DFT results

Mo4Co2NiPt (space group Pmm2)
functional: r2SCAN+rVV10
near-Fermi-level density of states (DOS, window half-width ≈ 0.4 eV): 0.765 states/eV per atom

hexagonal Nb4GaC3 (space group P63/mmc), ε_biax = -1.6% in the (0001) plane
functional: PBEsol
near-Fermi-level density of states (DOS, window half-width ≈ 0.4 eV): 0.304 states/eV per atom
elastic strain energy: 9.866 meV per atom
avg. in-plane stress (+ = tension): -7.753 GPa

trigonal SrCuTeO6 (space group P-31c), ε_biax = +0.8% in the (0001) plane
functional: r2SCAN
near-Fermi-level density of states (DOS, window half-width ≈ 0.4 eV): 0.491 states/eV per atom
elastic strain energy: 1.117 meV per atom
avg. in-plane stress (+ = tension): 1.913 GPa

monoclinic OsGaO4 (space group P21/c), ε_biax = +0.5% in the (100) plane
functional: r2SCAN
near-Fermi-level density of states (DOS, window half-width ≈ 0.4 eV): 0.529 states/eV per atom
elastic strain energy: 0.592 meV per atom
avg. in-plane stress (+ = tension): 2.148 GPa

trigonal Pd2AuCuSn4 (space group P-31m)
functional: LDA
near-Fermi-level density of states (DOS, window half-width ≈ 0.4 eV): 0.382 states/eV per atom

trigonal W3VS7Te (space group P3m1), nonmagnetic calculation
functional: PBEsol
near-Fermi-level density of states (DOS, window half-width ≈ 0.4 eV): 0.262 states/eV per atom

orthorhombic Pb2Bi2S7 (space group Imma)
functional: r2SCAN
remark: doubtful
near-Fermi-level density of states (DOS, window half-width ≈ 0.4 eV): 0.235 states/eV per atom

trigonal Ti2SiMoC4 (space group P3m1), under biaxial strain of -3% in the (0001) plane, other dimensions fixed
functional: HSE06
near-Fermi-level density of states (DOS, window half-width ≈ 0.4 eV): 0.238 states/eV per atom

orthorhombic silver aluminium selenide (space group Amm2)
functional: r2SCAN+D3(BJ)
near-Fermi-level density of states (DOS, window half-width ≈ 0.4 eV): 0.133 states/eV per atom

monoclinic La6Sb3PSe2 (space group C2/m), at the lattice parameters of La6As3PSe2
functional: r2SCAN
near-Fermi-level density of states (DOS, window half-width ≈ 0.4 eV): 0.324 states/eV per atom
polycrystalline shear modulus in the Voigt-Reuss-Hill approximation: 42.38 GPa
E_Hill: 109.9 GPa
VRH Poisson's ratio: 0.297
polycrystalline longitudinal sound velocity: 4.711 km/s
isotropic aggregate VS: 2.531 km/s

tetragonal FeAu9Zn2 (space group P4/mmm)
functional: PBEsol
near-Fermi-level density of states (DOS, window half-width ≈ 0.4 eV): 0.621 states/eV per atom
spin polarization around the Fermi energy: -44.84 %
maximum site-projected spin moment: 3.036 Bohr magnetons

hexagonal Y2Co6Al3B (space group P-6m2), at the lattice parameters of Y2Ir6Al3B
functional: HSE06
near-Fermi-level density of states (DOS, window half-width ≈ 0.4 eV): 0.328 states/eV per atom
spin polarization around the Fermi energy: 39.28 %
maximum site-projected spin moment: 1.847 Bohr magnetons